Q: What does MACE-MPA-0 (machine-learned potential) give for Mn2CoRhZn4 in No. 123 (1/1 superlattice)?
A: The modulus of rigidity (Hill average) is 54.76 GPa, the aggregate Young's modulus Y (VRH) is 145.2 GPa, the C11 is 187.1 GPa, the C12 is 132.5 GPa, the C13 is 117.2 GPa and the C33 is 154.2 GPa.

Task: estimate the GGA-PBEsol result for ordered Sn0.5Ge0.5O2 in No. 113 (2/2 superlattice).
Answer: incompressibility 205 GPa

Task: estimate the r²SCAN result for MgYCuAsP in P3m1 (1 + 1 superlattice).
Answer: C33 139.7 GPa, C44 48.67 GPa, polycrystalline Poisson's ratio ν (Hill average) 0.251, polycrystalline longitudinal sound velocity 5.699 km s⁻¹, transverse wave speed c_T in a polycrystalline solid 3.286 km s⁻¹ and θ_D^el 402.5 K

Q: What does rMS-RPBEl give for CoZnGe in Amm2 (remark: doubtful: it includes the strain energy of another functional's geometry)?
A: The enthalpy of formation is -0.09 eV per atom.

Task: estimate the GGA-PBEsol result for NbIrSi in No. 216.
Answer: incompressibility 221 GPa

Q: What does r²SCAN give for TaNbN2 in Pmma (3 + 3 superlattice)?
A: The enthalpy of formation is -1.28 eV per atom.

Q: What does GGA-PBEsol give for Ta5V5Ru2 in No. 47 (1/1 superlattice)?
A: The volume per atom is 15.0 Å³ per atom.

Task: estimate the PET-OMat-S (machine-learned potential) result for TaMoCr2C2 in No. 6.
Answer: enthalpy of formation -0.23 eV per atom

Task: estimate the PET-OMat-S (machine-learned potential) result for GdIr3C in No. 221.
Answer: volume per atom 15.0 Å³ per atom

Q: What does GGA-PBEsol give for Sc2BiSb in P3m1 (2 + 2 superlattice)?
A: The density of states within about 0.4 eV of the Fermi energy is 0.280 states/eV per atom.

Q: What does rSCAN give for AlB2-type VB2 in No. 191?
A: The density of states within about 0.4 eV of the Fermi energy is 0.373 states/eV per atom.

Q: What does r²SCAN give for TaNi3AlGa in Pmmm (1 + 1 superlattice)?
A: The density of states within about 0.4 eV of the Fermi energy is 0.642 states/eV per atom.